Simulation summary

r²SCAN+U predicts that Sr2CoMoO6 (P2_1/c) has a conduction-band density-of-states effective mass of 2.6 m_0, an effective density of states at the conduction band edge at 300 K of 1e+20 cm⁻³, an energy separation to the next conduction band of the same spin of 0.10 eV, a hole effective mass of 7.4 m_0, a density of states effective mass of holes of 10 m_0 and a valence band effective density of states Nv at 300 K of 8.1e+20 cm⁻³.
r2SCAN predicts that SrPd4Ag2 (I4/mmm) has a mean Bader basin volume V_Bader of Sr of 17.0 Å³, a mean Bader basin volume V_Bader of Pd of 19.3 Å³ and a mean Bader basin volume V_Bader of Ag of 17.1 Å³.
r²SCAN+rVV10 gives C28H40Cl4N2Nb (P1) a mean Bader basin volume V_Bader of N of 11.3 Å³, a mean Bader basin volume V_Bader of H of 6.8 Å³, a mean Bader basin volume V_Bader of Nb of 11.3 Å³, a mean Bader basin volume V_Bader of C of 9.4 Å³ and a mean Bader basin volume V_Bader of Cl of 30.9 Å³.
r²SCAN+rVV10 predicts that Ba4N2F (R-3m) has a mean Bader charge on barium atoms of 1.14 e, a mean Bader charge on nitrogen atoms of -1.83 e and a mean Bader charge on fluorine atoms of -0.90 e.